Computed values

Compound	Space group	Theory	Remark	Result
Rb4KH5	R-3m, no. 166	r²SCAN+SOC	doubtful	hole eff. mass (directional harmonic avg.) 1.024 mₑ
BaSrHfS4	P21/m, no. 11	EV93	doubtful	hole eff. mass (directional harmonic avg.) 1.630 mₑ
K2CaTiS4	P2/m	PBEsol	-	hole eff. mass (directional harmonic avg.) 0.441 mₑ; GH 29.56 GPa; Young's modulus (Voigt–Reuss–Hill average) 73.29 GPa; VRH Poisson's ratio 0.240; longitudinal sound velocity vl (polycrystalline) 5.679 km s⁻¹
RbMgBiCl6	P312, no. 149	PBEsol	doubtful	hole eff. mass (directional harmonic avg.) 8.082 mₑ
InGa2Al2P5	Imm2, no. 44	MGGAC	-	hole eff. mass (directional harmonic avg.) 0.383 mₑ
Ca3S2Se	P-3m1	r2SCAN	-	hole eff. mass (directional harmonic avg.) 0.536 mₑ
CaThI2Br4	C2, no. 5	r²SCAN+D3(BJ)	doubtful	hole eff. mass (directional harmonic avg.) 2.297 mₑ
CsAlC2S3O3	P1, no. 1	mTASK	doubtful	hole eff. mass (directional harmonic avg.) 1.323 mₑ
CaZn2O3	Immm, no. 71	r2SCAN	-	hole eff. mass (directional harmonic avg.) 1.144 mₑ
Na2MoOF5	I4mm, no. 107	r2SCAN	doubtful	hole eff. mass (directional harmonic avg.) 5.441 mₑ
Gd3CuAg2O6	C2/m	PBEsol	-	hole eff. mass (directional harmonic avg.) 1.682 mₑ; GH 28.97 GPa; Young's modulus (Voigt–Reuss–Hill average) 80.21 GPa; max. Γ phonon freq. (computed cell) 619.1 cm-1; highest spin moment of any atom 6.838 Bohr magnetons; formation energy referenced to the R-3m phases of GdCuO2 and GdAgO2 11.11 meV atom⁻¹
RbMg4As3	P4/mmm, no. 123	PBEsol	-	hole eff. mass (directional harmonic avg.) 0.706 mₑ; GH 15.11 GPa; Young's modulus (Voigt–Reuss–Hill average) 38.35 GPa; elastic stiffness coefficient c11 80.40 GPa; elastic stiffness coefficient c12 13.06 GPa
ZnHgS2	Pmn21, no. 31	HISS	-	hole eff. mass (directional harmonic avg.) 0.361 mₑ; formation energy referenced to the P42/mnm phases of ZnS and HgS 31.97 meV atom⁻¹
MgY2SiO6	R-3, no. 148	MGGAC	doubtful	hole eff. mass (directional harmonic avg.) 1.988 mₑ
CaMgSbI	R-3m	mBEEF	-	hole eff. mass (directional harmonic avg.) 0.468 mₑ
Si9Ge3N16	P1, no. 1	r2SCAN	doubtful	hole eff. mass (directional harmonic avg.) 1.484 mₑ